Simulation summary

PBEsol run on ordered Rb₀.₅Na₀.₅HgBr₃ in R3̄ (remark: without LO-TO splitting) finished: ω_max(Γ) = 158 1/cm
PBEsol run on Co₂ZrP₂ in P3̄m1 (remark: without LO-TO splitting) finished: ω_max(Γ) = 418 1/cm
PBEsol run on Bi₂RhCa in P4/nmm (remark: without LO-TO splitting) finished: ω_max(Γ) = 177 1/cm
PBEsol run on Rh5Sn in Cmmm (remark: without LO-TO splitting) finished: ω_max(Γ) = 232 1/cm
SevenNet-l3i5 (machine-learned potential) run on NiFe₂W in I4̄m2 (remark: without LO-TO splitting) finished: ω_max(Γ) = 262 1/cm
MACE-MPA-0 (machine-learned potential) run on ordered Cd₀.₈Hg₀.₂O in C2/m (remark: without LO-TO splitting) finished: ω_max(Γ) = 387 1/cm
SevenNet-0 (machine-learned potential) run on Ga₂Zn₂MgBa in P3̄m1 (remark: without LO-TO splitting) finished: ω_max(Γ) = 148 1/cm
PBEsol run on Rh₃Mn₂Sb in P3̄m1 (remark: without LO-TO splitting) finished: ω_max(Γ) = 227 1/cm
SevenNet-l3i5 (machine-learned potential) run on Pb₂CsF₅ in I4/mmm (remark: without LO-TO splitting) finished: ω_max(Γ) = 299 1/cm
r2SCAN run on AuCo₈ in I4/mmm (remark: without LO-TO splitting) finished: ω_max(Γ) = 283 1/cm
PBEsol run on RaLi₂GeSe₄ in I4̄2m (remark: without LO-TO splitting) finished: ω_max(Γ) = 303 1/cm
PBEsol run on HfMo2N3 in P6322 (remark: without LO-TO splitting) finished: ω_max(Γ) = 591 1/cm
rVV10 run on VTe2H in R3m (remark: without LO-TO splitting) finished: ω_max(Γ) = 782 1/cm
rVV10 run on Ga2TeS in C2/m (remark: without LO-TO splitting) finished: ω_max(Γ) = 308 1/cm
PET-OMat-S (machine-learned potential) run on Al₃Pd₂PtZr₃ in P6̄2m (remark: doubtful: it relaxed to a cell whose proportions differ from the given one's by over 8%; without LO-TO splitting) finished: ω_max(Γ) = 311 1/cm
SevenNet-0+D3(BJ) (machine-learned potential) run on ZrP₂O₆F₂ in P3̄m1 (remark: without LO-TO splitting) finished: ω_max(Γ) = 1086 1/cm
PET-MAD-S 1.6 (machine-learned potential) run on CsScCdBr6 in P312 (remark: without LO-TO splitting) finished: ω_max(Γ) = 254 1/cm
PBEsol run on La₂Si₂O₇ in C2/m (remark: without LO-TO splitting) finished: ω_max(Γ) = 1001 1/cm
PBEsol run on InHf₄MgN₂ in P6̄m2 (remark: without LO-TO splitting) finished: ω_max(Γ) = 543 1/cm
MACE-MPA-0 (machine-learned potential) run on ordered Zr₀.₅Ti₀.₅NiGe in R3m (remark: without LO-TO splitting) finished: ω_max(Γ) = 256 1/cm
SevenNet-0 (machine-learned potential) run on Y2CoAl4Ge2 in I4/mmm (remark: without LO-TO splitting) finished: ω_max(Γ) = 326 1/cm
PBEsol run on ZnIn2SnSb4 in I-42m (remark: without LO-TO splitting) finished: ω_max(Γ) = 190 1/cm
PET-OMat-S (machine-learned potential) run on AgIr₂Mg₃ in P4/mmm (remark: without LO-TO splitting) finished: ω_max(Γ) = 347 1/cm
PET-OMAD-S (machine-learned potential) run on BiZnBaSb in I4/mmm (remark: without LO-TO splitting) finished: ω_max(Γ) = 165 1/cm
PET-OMat-S (machine-learned potential) run on PbCs₂Cl₂Br₂ in I4/mmm (remark: without LO-TO splitting) finished: ω_max(Γ) = 124 1/cm
MACE-MPA-0 (machine-learned potential) run on PdScY in Pnma (remark: without LO-TO splitting) finished: ω_max(Γ) = 188 1/cm
PBEsol run on WPt2Ge3 in Pmc21 (remark: without LO-TO splitting) finished: ω_max(Γ) = 267 1/cm
MACE-MPA-0 (machine-learned potential) run on SnInAu₄Sb₂ in I4/mmm (remark: without LO-TO splitting) finished: ω_max(Γ) = 115 1/cm
SevenNet-0 (machine-learned potential) run on Mn5Rh in P-62m (remark: without LO-TO splitting) finished: ω_max(Γ) = 297 1/cm
EAM (force field) run on NiCo₂Mo in I4̄m2 (remark: without LO-TO splitting) finished: ω_max(Γ) = 284 1/cm
MACE-MPA-0 (machine-learned potential) run on In₂Ni₄Sr in I4/mcm (remark: without LO-TO splitting) finished: ω_max(Γ) = 231 1/cm
MACE-MPA-0 (machine-learned potential) run on Nb₂CuO₆ in P1̄ (remark: not the ground state; without LO-TO splitting) finished: ω_max(Γ) = 813 1/cm